DFT results

the dissociation of AlF2Cl⁻ into AlFCl⁻ and F in the gas phase was studied in ωB97M-V//ωB97X-D3(BJ) (remark: not checked against measurements), where its dissociation energy at 0 K equals 5.33 eV.

Within ωB97M-V//ωB97X-D3(BJ), the gas-phase bond fission of SiCl3(NH3) yielding SiCl2(NH3) + Cl (remark: not checked against measurements) is found to have a bond dissociation energy at 0 K of 2.19 eV.

Within transition-state theory on optB88-vdW//r2SCAN+rVV10, the reaction Mo(PhEt)2 → Mo(PhEt)* + PhEt (Mo(PhEt)2 = bis(ethylbenzene)molybdenum) on AlN(0001) with three NH2 and one NH3 per four surface Al atoms (cell footprint 1.00 nm², gas pressure set to 10 Pa) (remark: r2SCAN+rVV10 missed its lab check on sticking probabilities; a lower path may exist; a structure isn't fully relaxed; from a constrained structure, not a true saddle; the polar slab has an unscreened field; with estimated vibrations) is found to have a log10 of the reaction probability per collision (250 °C) of -11.1.

Within r2SCAN+rVV10, the reaction Si-Si + H2 → Si-H + H-Si of one molecule with one Si-Si bond in a-SiC:H with 42 at.% H (modeled as Si40C44H60) (at one representative 2.28 Å bond, attacked Si coordinated to 2 C and 2 Si, leaving Si coordinated to 3 C and 1 Si at 103°, 112° and 117° to that bond) (remark: this method missed its lab check on reaction energies; the glass is a bond-switching model) is found to have a reaction energy (from the free gas and the empty glass, negative if favourable) of 0.92 eV.

the gas-phase dissociative electron attachment e⁻ + MeNHNH2 → NH2NHCH2 + H⁻ (parent molecule: methylhydrazine) was studied in r2SCAN-D4//ωB97X-D3(BJ) (remark: not checked against measurements), where its thermochemical threshold energy at 0 K equals 3.03 eV.

Within RPBE//r2SCAN+rVV10, H2O adsorbed on a full inhibitor layer of acetylacetone (enol) (bound by Hacac → C5H7O2* + ½ H2; 2.7 per nm²) on pristine Cu(111) (in-plane cell area 1.48 nm²) (remark: r2SCAN+rVV10 missed its lab check on layers' densities and losses; includes a rearrangement of the surface) is found to have a molecular adsorption energy (negative if bound) of -0.19 eV.

Within transition-state theory on rev-vdW-DF2//r2SCAN+rVV10, MoO2Cl2 adsorbed on a full inhibitor layer of trimethoxy(phenyl)silane (bound by SiPh(OMe)3 → SiC8H11O2* + CH3O*; 1.1 per nm²), less one molecule per cell, on bare TiN(100) surface (in-plane cell area 1.78 nm²) (remark: not checked against measurements; with estimated vibrations) is found to have a Arrhenius activation energy of molecular desorption (400 °C) of 4.33 eV, a log10 of the rate constant of molecular desorption in s⁻¹ (250 °C) of -22.6, a log10 of the rate constant of molecular desorption in s⁻¹ (400 °C) of -13.3 and a log10 of the rate constant of molecular desorption in s⁻¹ (550 °C) of -7.4.

Within ωB97M-V//ωB97X-D3(BJ), the gas-phase dissociation Ca(O2CH)⁺ → Ca + O2CH⁺ (rearranged) (remark: not checked against measurements) is found to have a dissociation energy at 0 K of 6.68 eV.

a (001)-oriented SrTiO3/CaTiO3 perovskite superlattice (1 and 1 cation planes in turn, stress-free, space group Pmc21) was studied in r2SCAN+rVV10 (remark: not checked against measurements), where its effective coordination number of Ca equals 8.7, its largest displacement of Ca from its ideal site equals 0.23 Å, its mean bond length of Ti equals 1.948 Å, its shortest bond of Ti equals 1.886 Å, its effective coordination number of Ti equals 5.9 and its largest displacement of Ti from its ideal site equals 0.10 Å.

gas-phase dissociative attachment (e + AlCl2(OH) → OH + AlCl2⁻) was studied in CCSD(T)//ωB97X-D3(BJ) (remark: not checked against measurements), where its thermochemical threshold energy at 0 K equals 3.13 eV.

Within ωB97M-V//r2SCAN+rVV10, the reaction O-SiMe3* + H → O-SiMe2* + CH4 (ligand's removal by a hydrogen atom; following O-H* + SiMe3(NMe2) → O-SiMe3* + HNMe2; the grafted Si is bonded to one O of the surface) on alpha-cristobalite SiO2 (101) surface, single silanol coverage 4.9 /nm² (in-plane supercell area 1.63 nm²) (remark: not checked against measurements) is found to have an adsorption energy before reaction (negative if bound) of 0.00 eV, a reaction energy (from the separated reactants to the separated products) of -0.40 eV, a reaction energy (from the separated reactants to the adsorbed products, before desorption) of -0.63 eV and a desorption energy of the gaseous product of 0.22 eV.

A Ga atom (bonded to 4 O; 3.79 Å from the defect) at an O vacancy holding two H (charge 0; as two H on metals; the missing O was bonded to 2 Ga and 1 Zn; nearest metals Ga at 1.8 Å, Zn at 1.9 Å, Ga at 2.2 Å, Zn at 3.2 Å and Ga at 3.2 Å) in amorphous Ga-Zn-O with Ga:Zn = 1:1 was studied in HSE06 on r2SCAN geometries (remark: such values missed their lab check; a learned potential made the glass), where its quadrupole coupling C_Q of ⁷¹Ga equals 5.8 MHz.

Within binary-encounter-Bethe (BEB) theory on Hartree-Fock orbitals with an ωB97M-V threshold, gaseous Co(CO)(NO)(PF3) (name: carbonyl(nitrosyl)(trifluorophosphine)cobalt) (remark: not checked against measurements; its ionization threshold is unsure; Hartree-Fock's electronic state may differ from DFT's; spin-contaminated) is found to have an electron-impact ionization rate coefficient (Maxwellian electrons, kT = 2 eV) of 2.3e-16 m³/s, an electron-impact ionization rate coefficient (Maxwellian electrons, kT = 3 eV) of 1.5e-15 m³/s, an electron-impact ionization rate coefficient (Maxwellian electrons, kT = 5 eV) of 9.6e-15 m³/s and an electron-impact ionization rate coefficient (Maxwellian electrons, kT = 10 eV) of 5.8e-14 m³/s.

Within optB88-vdW//rev-vdW-DF2, the reaction HCOOH* → CHOH* + O* on Ru(0001) precovered with 1.3 (EtCp) per nm² (1.59 nm² cell) (remark: the same calculation in rev-vdW-DF2 missed its lab check on clean surfaces' barriers) is found to have an activation barrier from the adsorbed reactant of 0.61 eV.

Within r²SCAN, layered hexagonal (held flat) AlN with La on 16.7% of the cation sites, with the dopants filling adjacent basal planes in turn (stress-free, Al40La8N48 cell) (remark: the same calculation in HSE06 missed its lab check) is found to have a computed band gap (counting any defect levels) of 0.91 eV.

Al-terminated L12 Al3Zr(100) with a flat, clean surface (primitive surface cell) was studied in r²SCAN, where its relaxation of the top interlayer spacing (negative if it contracts) equals 2.7 %.